Calculated properties

compound & symmetry & method & remark & ΔE$_{mix}$ vs. P31m Ti$_3$S$_5$Te and P31m Ti$_3$Se$_5$Te [meV per atom] \\
\hline
Ti$_3$Se$_3$S$_2$Te & Cm & HSE06+D3(BJ) & doubtful: it includes the strain energy of another functional's geometry & -3.824 \\